Computed values

| Crystal | Space group | Case | Functional | Result |
|---|---|---|---|---|
| CuCd2GaTe3S | Cm | - | PET-OMat-S (machine-learned potential) | E_f -0.39 eV atom⁻¹ |
| Fe5WSi4 | - | (110) film, about 8 Å thick (on the ordered crystal's own axes), with Co for the outermost Fe | HSE06 | calculated band gap 0.00 eV |